Task: estimate the DD-RSH-CAM with spin-orbit coupling result for BiOF (bismuth oxide fluoride) (I4$_{1}$md, no. 109).
Answer: theoretical band gap E$_{g}$ 3.38 eV
Experimentally, BiOF (P4/nmm) has a band gap of 3.4 eV.

Q: What does derived from the RPA on formation and cohesion (on r2SCAN's orbitals) give for Nb$_{3}$Ru$_{5}$B$_{2}$ (P4/mbm, no. 127)?
A: The negative of the RPA specific enthalpy of formation is 0.583 kJ/g.

Task: estimate the r2SCAN result for antiperovskite Mn3AgN (Pm-3m, #221).
Answer: K$_{0}$ 133 GPa

Q: What does r2SCAN give for Ga7Ge2 (Cmce)?
A: The crystal density is 5.97 g/cm³, the decomposition energy ΔE$_{d}$ (compound minus competing phases) is 76 meV per atom, the cohesive energy is 2.99 eV atom⁻¹ and the density of states at the Fermi level is 0.23 per eV per atom.